Compound	Symmetry	Method	Result
La8Ge5Bi	I-4	r2SCAN meta-GGA	La 5d electron count per atom (filled states) 2.0; La 4f electron count per atom (filled states) 0.1; La 4f-band center vs. EF (occupied states) -1.39 eV; Ge 4s electron count per atom (filled states) 1.4; Ge 4s-band center vs. EF (occupied states) -7.82 eV; Ge 4p electron count per atom (filled states) 3.0
Ba2Fe2P2N	C2/m	r2SCAN meta-GGA	Ba 5p electron count per atom (filled states) 6.0; occupied Ba 5p band centre relative to the VBM -13.23 eV; Fe 3d electron count per atom (filled states) 6.5; occupied Fe 3d band centre relative to the VBM -2.99 eV; P 3p electron count per atom (filled states) 4.4; occupied P 3p band centre relative to the VBM -2.71 eV